DFT results

| crystal | space group | functional | result |
|---|---|---|---|
| CaScAgAu | P4mm, #99 | DFT-r2SCAN | ε″ (interband, 3 eV) 5.9; ε″ (interband, 5 eV) 4.7 |
| FeTaO4 | Pbcn | r²SCAN+U | hull distance 10 meV per atom; density 7.53 g/cc; SOC-corrected formation energy -2.579 eV atom⁻¹ |
| Ra2Cu2US5 | C2/m | DFT-HSE06 | calculated energy gap 1.85 eV |
| Ti2Co4Ga3 | P-3m1, #164 | DFT-r2SCAN | colour parameter L* 78; a* value -1; yellowness (b*) -1; CIELAB chroma C* 2 |
| Sr4CuRh2O9 | C2, #5 | r²SCAN+U | volume magnetization μ_0M 0.16 T; spin polarization ratio at the Fermi level -100 % |
| CaAgAl3 | I4mm, #107 | DFT-r2SCAN | silver 4d occupation number per atom 9.7; occupied Ag 4d band center relative to the Fermi level -5.64 eV; aluminum 3p occupation number per atom 2.5; occupied Al 3p band center relative to the Fermi level -2.90 eV |
| Rb2CuAuBr2Cl4 | I4/mmm, #139 | r²SCAN+rVV10 | Cu–Br nearest-neighbor distance 2.33 Å; Au–Cl nearest-neighbor distance 2.37 Å; Rb–Br nearest-neighbor distance 3.54 Å |
| CeNi2As2 | I4/mmm | DFT-r2SCAN | V_zz at the Ni nucleus 1.75 ×10²¹ V/m²; asymmetry parameter of the electric field gradient at Ni 0.03; magnitude of C_Q(Ni) 6.84 MHz; highest ν_NQR(Ni) 3.42 MHz; V_zz at the As nucleus 15.1 ×10²¹ V/m²; asymmetry parameter of the electric field gradient at As 0.00 |